Simulation summary

| Crystal | Space group | Case | Functional | Remark | Result |
|---|---|---|---|---|---|
| Ba3SrV2O8 | Amm2 | - | DFT-r2SCAN | - | mean nearest-neighbour (NN) distance of barium for a coordination number of 9 2.762 Å |
| Pd20Te7 | R-3 | substitutional B on the Te site (B_{Te}) (12-fold site), 1 out of 7 | DFT-HSE06 | - | DOS near EF (about ±0.4 eV) 0.345 states/eV per atom |
| InBiO4 | Cmmm | S substituting for O (next to 2 Bi and 1 In), 1 in 16 | DFT-r2SCAN | - | substitution energy 2.83 eV |
| LaCuZnGa2 | I-4m2 | (1 0 0) surface plane, 4.3 Å thick layer | DFT-r2SCAN | - | average distance from each atom to its closest neighbor 2.575 Å; slab thickness between the outermost nuclei 2.509 Å; minimum nearest-neighbour distance 2.435 Å |
| InSnSe3 | P-31m | 2D sheet, 1 layer thick | r²SCAN+rVV10 | - | CBM depth below vacuum 4.70 eV |
| RbLiTe | P4/nmm | substitutional Ba on the Rb site (Ba_{Rb}), 1 out of 16 | AM05 | doubtful: it includes the strain energy of another functional's geometry | substitution energy 0.54 eV |
| C14 Laves phase ScTc2 | P63/mmc | (10-10) surface, 9.0 Å film | DFT-r2SCAN | - | DOS near EF (about ±0.2 eV) 0.762 states/eV per atom |
| chalcopyrite CdSiAs2 | I-42d | substitutional Ir on the Si site (Ir_{Si}), 1 out of 8 | MS-B86bl | doubtful | net μ_spin per cell 0.411 Bohr magnetons; largest on-site spin moment 0.138 Bohr magnetons |
| SnGeTe2 | - | sheet | DFT-r2SCAN | doubtful | valence band maximum below the vacuum level 4.26 eV |
| ordered PbSe0.25Te0.75 | Pm | substitutional Sb on the Pb site (Sb_{Pb}) (site 3 of 4), 1 out of 16 | DFT-HSE06 | - | substitution energy 1.38 eV |
| ordered Ga0.75Al0.25N | Cm | (0 1 0) surface plane, 4.7 Å thick layer | DFT (LDA) | doubtful: it includes the strain energy of another functional's geometry | E_surf 2.34 J/m2 |
| Ba2GaSe | Cmcm | (001) surface, 6.8 Å film | vdW-DF-cx | - | DOS near EF (about ±0.2 eV) 0.550 states/eV per atom |